[DFT-r2SCAN] B₅N₄P in #82, ε_[001] = +2.4%, uniaxial: energy relative to the unstrained cell = 7.124 meV/atom, uniaxial stress, positive in tension = 14.07 GPa
[DFT-r2SCAN] Sc2Se3 in Pnma, +1.5% biaxial strain in the (001) plane: energy relative to the unstrained cell = 4.047 meV/atom, mean in-plane stress, positive in tension = 1.992 GPa
[DFT (LDA)] SnCa₂GeSe₄ in #10, (001)-plane biaxial strain: -2.25%, cell clamped out of plane: energy relative to the unstrained cell = 10.48 meV/atom, mean in-plane stress, positive in tension = -3.213 GPa
[PET-MAD-S 1.6+D3(BJ) (machine-learned potential)] Sn₂HfS₅Se in #8, ε_[001] = -3%, uniaxial: energy relative to the unstrained cell = 2.491 meV/atom, uniaxial stress, positive in tension = -1.210 GPa
[PET-OMat-S (machine-learned potential)] Li2HgSnSeTe3 in Cm, +1.6% uniaxial strain along [010]: energy relative to the unstrained cell = 0.914 meV/atom, uniaxial stress, positive in tension = 0.560 GPa
[DFT-r2SCAN] Sn4Se3Te in R-3m, -0.75% biaxial strain in the (0001) plane: energy relative to the unstrained cell = 0.783 meV/atom, mean in-plane stress, positive in tension = -0.555 GPa
[PET-MAD-S 1.6 (machine-learned potential)] Cu₄AuZr in #216, (111)-plane biaxial strain: +1.6%: energy relative to the unstrained cell = 5.379 meV/atom, mean in-plane stress, positive in tension = 3.800 GPa
[DFT-r2SCAN] Bi2In2S5O in P1, -2.25% biaxial strain in the (010) plane, other dimensions held: energy relative to the unstrained cell = 11.94 meV/atom, mean in-plane stress, positive in tension = -3.810 GPa
[DFT (LDA)] alpha-GeTe in #160, (10-10)-plane biaxial strain: -0.8%: energy relative to the unstrained cell = 1.087 meV/atom, mean in-plane stress, positive in tension = -0.790 GPa
[MACE-MPA-0 (machine-learned potential)] AlInAsSb in #25, ε_[010] = +1.2%, uniaxial: energy relative to the unstrained cell = 0.798 meV/atom, uniaxial stress, positive in tension = 0.729 GPa
[CHGNet 0.3.0 (machine-learned potential)] WMnBaO₆ in #149, [11-20] axis strained by +2%, remaining dimensions unchanged: energy relative to the unstrained cell = 2.624 meV/atom, uniaxial stress, positive in tension = 2.836 GPa
[rigid-ion Morse (force field)] θ-Al2O3 in C2/m, +2.4% uniaxial strain along [100]: energy relative to the unstrained cell = 2.360 meV/atom, uniaxial stress, positive in tension = 3.659 GPa
[DFT-r2SCAN] ordered MgSe₀.₅Te₀.₅ in #166, ε_[1-100] = -0.5%, uniaxial: energy relative to the unstrained cell = 0.179 meV/atom, uniaxial stress, positive in tension = -0.482 GPa
[PET-MAD-S 1.6 (machine-learned potential)] zinc-blende ZnS in F-43m, +1.6% biaxial strain in the (110) plane: energy relative to the unstrained cell = 4.374 meV/atom, mean in-plane stress, positive in tension = 2.223 GPa
[MEAM (force field)] L12 CoNi₃ in #221, (001)-plane biaxial strain: +1.6%: energy relative to the unstrained cell = 4.172 meV/atom, mean in-plane stress, positive in tension = 3.721 GPa
[PET-MAD-S 1.6 (machine-learned potential)] Al₂GaP₂As in #119, ε_[110] = +3%, uniaxial: energy relative to the unstrained cell = 4.896 meV/atom, uniaxial stress, positive in tension = 2.537 GPa